Computed values

With DFT (r2SCAN), we obtain for AgGa$_{2}$ [P$\bar{3}$m1] an average Ag Bader charge of -0.19 e and an average Ga Bader charge of 0.09 e.
With DFT (r2SCAN), we obtain for Y5Rh4Sn [P4/mmm] an average Y Bader charge of 1.59 e, an average Rh Bader charge of -1.69 e and an average Sn Bader charge of -1.19 e.